{"compound": "HgGaSbTe", "space_group": "R3m", "method": "PBEsol+D3(BJ)", "E_form [eV/atom]": -0.10}
{"compound": "BaCaV2O7", "space_group": "C2", "method": "HSE06 hybrid DFT", "E_form [eV/atom]": -2.88}
{"compound": "intermetallic YFeGa", "space_group": "#129", "method": "DFT (PBEsol)", "E_form [eV/atom]": -0.36}
{"compound": "zirconium zinc carbide Zr5Zn2C3", "space_group": "#166", "method": "vdW-DF3-opt1", "remark": "doubtful: it includes the strain energy of another functional's geometry", "E_form [eV/atom]": -0.68}